Q: What does ωB97X-D3(BJ) give for gaseous Ti(OEt)4 (name: tetraethoxotitanium)?
A: The length of the shortest bond between central Ti and ligand O is 1.792 Å, the longest Ti–O distance from the central atom to a ligand is 1.804 Å, the minimum O-Ti-O angle is 108 ° and the largest oxygen–titanium–oxygen bond angle is 112 °.